Simulation summary

According to GGA-PBE, orthorhombic InFeCo2Se4 [I212121] has a density of 5.55 g/cc, an energy relative to competing phases of 194 meV atom⁻¹, a cohesive energy Ec of 3.62 eV atom⁻¹ and a N(EF) of 0.77 per eV per atom.

At the r²SCAN level, rhombohedral Ir2Sn3Te3 [R-3] shows a density of 8.93 g/cc, an energy relative to competing phases of 39 meV atom⁻¹ and a cohesive energy Ec of 4.27 eV atom⁻¹.

At the GGA-PBE level, orthorhombic Bi2ZrCs2 [Ibam] shows a density of 5.04 g/cc, an energy relative to competing phases of 1 meV atom⁻¹ and a cohesive energy Ec of 2.92 eV atom⁻¹.

At the r²SCAN+rVV10 level, orthorhombic CaNa2Se2 [Pbcn] shows a density of 2.88 g/cc, an energy relative to competing phases of 145 meV atom⁻¹ and a cohesive energy Ec of 3.52 eV atom⁻¹.

At the r²SCAN+U level, monoclinic Ni2NaO4 [P21/m] shows a density of 4.43 g/cc and an energy relative to competing phases of 5 meV atom⁻¹.

At the r²SCAN level, CdInCrS4 [Imma] shows a density of 4.54 g/cc, an energy relative to competing phases of 24 meV atom⁻¹ and a cohesive energy Ec of 3.57 eV atom⁻¹.

At the r²SCAN+rVV10 level, monoclinic Rb4CsBr5 [C2/m] shows a density of 3.17 g/cc, an energy relative to competing phases of 63 meV atom⁻¹ and a cohesive energy Ec of 3.09 eV atom⁻¹.

At the r²SCAN+rVV10 level, triclinic YAuO6Se [P-1] shows a density of 6.09 g/cc, an energy relative to competing phases of 64 meV atom⁻¹ and a cohesive energy Ec of 4.57 eV atom⁻¹.